According to r2SCAN+D3(BJ)-ATM, Ba2 Cd1 O6 Te1 (R-3, no. 148) (remark: doubtful) has a harmonic average of the effective mass of holes over crystal directions of 1.477 m_0. According to DFT (r2SCAN), Ba3Sr3Te2Se4 (C2) has a harmonic average of the effective mass of holes over crystal directions of 0.480 m_0. According to r2SCAN+rVV10, In1 S3 Sn1 (P-31m, no. 162) has a harmonic average of the effective mass of holes over crystal directions of 1.521 m_0. At the hybrid DFT (HSE06) level, Hg1 O3 Zn2 (R-3m, no. 166) (remark: doubtful) shows a harmonic average of the effective mass of holes over crystal directions of 1.022 m_0.